Q: What does PBEsol give for ⅔ H + ⅓ I on Si(111)?
A: The energy change upon grafting is -0.265 eV per site.

Task: estimate the VASP (PBE) result for CN/F/P-terminated 3C-SiC(111) (C face, θ = 1/3 each, ε = +2%).
Answer: energy change upon grafting 0.520 eV per site, ionisation potential 9.02 eV and EA 7.79 eV